{"formula": "ordered Hf0.5Ti0.5O2", "sg": "Pc, No. 7", "xc": "DFT-PBEsol", "remark": "without LO-TO splitting", "highest phonon wavenumber at q = 0 (without LO–TO splitting) [1/cm]": 773}